Computed values

| formula | space group | case | theory | result |
|---|---|---|---|---|
| Be2Ge2AsP3 | Pm | - | DFT (PBE) | mean nearest-neighbour (NN) distance of arsenic for a coordination number of 4 2.419 Å; mean nearest-neighbour (NN) distance of phosphorus for a coordination number of 4 2.272 Å |
| MgZnO2 | Cmmm | Ga substituting for Zn, under +1.6% of biaxial strain in the (001) plane ({001} on the underlying tetragonal axes), 1 in 8 | DFT (PBE) | lattice parameter along the a axis 7.994 Å; b-axis lattice constant 8.017 Å; unit cell dimension c 3.269 Å; ⟨d_NN⟩ (dopant site, 4-fold coordination) 1.912 Å; relative change in mean atomic volume 0.487 % |